Crystal; Space group; Method; Mixing energy relative to PbZn₃TeSe₃ and PbZn₃TeS₃ in the Pm structure [meV atom⁻¹]
PbZn₃TeSe₂S; Pm, No. 6; r²SCAN50; -10.71